Calculated properties

## Ag3Sb (Pmmn, No. 59), (100) face, 4.8-Å-thick slab
DFT-PBEsol results
specific surface energy: 0.66 J m⁻²

## Bi2NiPd (P-3m1, No. 164), (11-20) face, 8.4-Å-thick slab
MACE-MPA-0 (machine-learned potential) results
specific surface energy: 0.67 J m⁻²

## TiCo (Pm-3m), (110) surface, 16.6 Å film
DFT (LDA) results
remark: doubtful: it includes the strain energy of another functional's geometry
specific surface energy: 2.12 J m⁻²

## galena (lead sulfide) (Fm-3m, No. 225), (110) face, 10.6-Å-thick slab
DFT-r2SCAN results
remark: doubtful: it includes the strain energy of another functional's geometry
specific surface energy: 0.56 J m⁻²